{"formula": "Ni₃Ag₆Sb₂", "sg": "No. 12", "xc": "PET-OMat-S (machine-learned potential)", "volume [Å³/atom]": 17}
{"formula": "YNbIr₂Sb₂", "sg": "No. 31", "xc": "sX-LDA", "calculated band gap [eV]": 0.9}
{"formula": "MgTiN₂", "sg": "No. 166", "case": "(112̄0) face, 13.5 Å film", "xc": "DFT (LDA)", "ionization energy [eV]": 4.3}
{"formula": "LiNbO3-type MgSnO₃", "case": "(112̄0) face, 5.3 Å film", "xc": "TASK", "ionization energy [eV]": 6.5}
{"formula": "Ru2CuO6", "sg": "P42/mnm", "case": "(100) surface, 4.5 Å film", "xc": "DFT-PBEsol", "work function [eV]": 6.2}
{"formula": "CaLa₅", "sg": "No. 123", "case": "(110) face, 5.1 Å film", "xc": "DFT-HSE06", "density of states within about 0.2 eV of the Fermi level [states/eV per atom]": 1.169}
{"formula": "Au₂Al", "sg": "No. 225", "case": "(110) face, 12.7 Å film", "xc": "DFT-HSE06", "remark": "doubtful", "density of states within about 0.2 eV of the Fermi level [states/eV per atom]": 0.380}
{"formula": "HfSn₂GeO₈", "sg": "No. 115", "case": "neutral O vacancy (V_O) (next to 1 Ge and 2 Sn), 24-atom cell", "xc": "DFT-HSE06", "mean outward shift of the defect site's first shell of neighbours [Å]": -0.049, "largest shift of a host atom [Å]": 0.506}
{"formula": "Sr₄CaCdPNBi₂", "sg": "No. 99", "xc": "DFT-r2SCAN", "shear modulus (Hill average) [GPa]": 25.71, "Young's modulus (Hill average) [GPa]": 63.94, "highest zone-centre vibration of the computed cell [cm⁻¹]": 562.9, "Poisson's ratio (Hill average)": 0.243, "longitudinal speed of sound in a polycrystal [km/s]": 3.796, "transverse speed of sound in a polycrystal [km/s]": 2.211}
{"formula": "ScPd₂Sn", "sg": "No. 194", "case": "(101̄0) face, 11.6 Å film", "xc": "DFT-r2SCAN", "work function [eV]": 3.8}
{"formula": "ZnAt₂", "sg": "No. 122", "xc": "DFT-HSE06", "calculated widest gap near the Fermi level [eV]": 2.901, "calculated gap between filled and empty levels [eV]": 2.901}
{"formula": "InGa₂As₂Sb", "sg": "No. 1", "xc": "DFT-PBEsol", "remark": "doubtful: it relaxed to a cell whose proportions differ from the given one's by over 8%", "shear modulus (Hill average) [GPa]": 31.88, "Young's modulus (Hill average) [GPa]": 80.71, "Poisson's ratio (Hill average)": 0.266, "longitudinal speed of sound in a polycrystal [km/s]": 4.253, "transverse speed of sound in a polycrystal [km/s]": 2.401, "elastic Debye temperature [K]": 267.3}
{"formula": "PbSbO₂I", "sg": "No. 11", "case": "(110) face, 11.0 Å film", "xc": "DFT-r2SCAN", "electron affinity [eV]": 3.4}
{"formula": "V2Se3", "sg": "C2/m", "case": "neutral V vacancy (7-fold site), 30-atom cell, V-rich", "xc": "PET-OMat-S (machine-learned potential)", "remark": "doubtful: it includes the strain energy of another functional's geometry", "defect formation energy [eV]": 2.3}
{"formula": "Sr₃InRhO₆", "sg": "No. 167", "case": "Rh-site Ni (Ni_Rh), 1 in 4", "xc": "DFT-r2SCAN", "remark": "doubtful: the run may have ended in a false, metastable or unconverged electronic or spin state", "substitution energy [eV]": 0.3}
{"formula": "Ga₂AlBAs₄", "sg": "No. 160", "case": "(112̄0) face, 9.6 Å film", "xc": "sX-LDA", "electron affinity [eV]": 4.5}
{"formula": "Hf3PtCu2Zn3", "sg": "P-62m", "case": "(10-10) surface, 11.8 Å film", "xc": "r2SCAN+SOC", "density of states within about 0.2 eV of the Fermi level [states/eV per atom]": 0.786}
{"formula": "Pd₅Zn₄Al", "sg": "No. 123", "xc": "DFT-r2SCAN", "volume [Å³/atom]": 14}
{"formula": "MnFe2Co2", "sg": "P-1", "xc": "MACE-MPA-0 (machine-learned potential)", "volume [Å³/atom]": 12}
{"formula": "InSb₂S₄F", "case": "Sb-site As (As_Sb) (5-fold site) in a sheet, 1 in 8", "xc": "DFT-HSE06", "substitution energy [eV]": 0.2}
{"formula": "BaNb4O6", "sg": "P4/mmm", "case": "Sn substituting for Nb (5-fold site), 1 in 16", "xc": "r2SCAN+SOC", "density of states within about 0.4 eV of the Fermi level [states/eV per atom]": 0.199}
{"formula": "Pd₆CuIn₅", "sg": "No. 12", "case": "neutral Cu-on-In antisite defect (Cu_In) (site 3 of 3), 24-atom cell", "xc": "HISS", "density of states within about 0.4 eV of the Fermi level [states/eV per atom]": 0.282}
{"formula": "PbS", "sg": "No. 194", "case": "(112̄0) face, 10.2 Å film", "experiment": "bulk PbS (rocksalt, Fm-3m): smallest direct gap = 0.41 eV (300 K)", "xc": "DFT-HSE06", "calculated smallest direct gap [eV]": 0.217}
{"formula": "Sn4GeTe5", "sg": "I4", "xc": "PET-OMAD-S (machine-learned potential)", "shear modulus (Hill average) [GPa]": 20.20, "Young's modulus (Hill average) [GPa]": 51.43, "elastic constant C11 [GPa]": 103.2, "elastic constant C12 [GPa]": 17.75, "elastic constant C13 [GPa]": -0.84, "elastic constant C33 [GPa]": 102.7}